crystal; symmetry; system; functional; remark; ionization potential [eV]
Hf2S7SeZr2; Cm; two-dimensional (2D) nanosheet, N = 2 layers; r²SCAN+D3(BJ); -; 6.5
As2Ga3P; Cc; (010) surface plane, 17.8-Å-thick slab; TASK; -; 5.3
Rb2S4ScY; P-3m1; (11-20) surface plane, 3.9-Å-thick slab; r²SCAN; -; 5.4
HfS6Sn2; C2/m; two-dimensional (2D) nanosheet, 1L nanosheet; r²SCAN+D3(BJ); -; 6.9
AlAsInSb; R3m; (11-20) surface plane, 6.5-Å-thick slab; HSE06; -; 5.3
K2Sn3Te5; C2/m; (100) surface plane, 20.4-Å-thick slab; HSE06; -; 4.2
CaCuScSe3; P21/m; (010) surface plane, 7.7-Å-thick slab; r²SCAN+D3(BJ); -; 5.2
GeInSbTe4; -; two-dimensional (2D) nanosheet; GGA-PBEsol; doubtful; 4.8
O7Y2Zr2; C2/m; (010) surface plane, 14.1-Å-thick slab; HSE06; -; 6.7
SbSeCl; R-3m; sheet, 3 layers; LDA; doubtful; 6.5
Ge3Sn; I-42d; (110) surface plane, 4.2 Å film with H-terminated surfaces; r²SCAN+D3(BJ)+SOC; -; 5.0
Mg3O8V2; R-3m; (0001) surface plane, 4.6-Å-thick slab; GGA-PBEsol; -; 4.1
F8SiSr2; C2/m; (001) surface plane, 4.4-Å-thick slab; vdW-DF3-opt2; -; 8.2
LiC2HO2; P-1; (010) surface plane, 14.1-Å-thick slab; HSE06@PBE; -; 7.2
O2Tb2Te; I4/mmm; (101) surface plane, 3.7-Å-thick slab; GGA-PBEsol; -; 3.1
scheelite-type F4SrZn; -; (001) surface plane, 8.7-Å-thick slab; LDA; -; 8.3